Calculated properties

C3 Ge3 Hf1 Ta5 (space group P3m1) by PBEsol => density of states within about 0.4 eV of the Fermi level 0.576 states/eV per atom
MgLaPd2 (space group R-3m) by HSE06 => density of states within about 0.2 eV of the Fermi level 0.351 states/eV per atom, mean Fermi velocity 6.477 10⁵ m/s